DFT results

At the LDA level, MgCrF<sub>5</sub> (C2/c, No. 15) (+−+− spin arrangement) shows a net spin moment of 0.0 Bohr magnetons per atom.
According to PET-MAD-S 1.6+D3(BJ) (machine-learned potential), InAl<sub>5</sub>P<sub>6</sub> (C222, No. 21) has a ΔE<sub>f</sub> of -0.6 eV atom⁻¹.
According to HSE06, SnNS3 (R-3) (-2.4% uniaxial strain along [11-20]) has a DOS within ~0.2 eV of E<sub>F</sub> of 0.150 states/eV per atom.
At the r2SCAN+rVV10 level, NaSr<sub>4</sub>Ta<sub>3</sub>O<sub>12</sub> (Im-3m, No. 229) (remark: doubtful) shows a m<sub>h</sub>* (harmonic average over directions) of 2.736 m_e.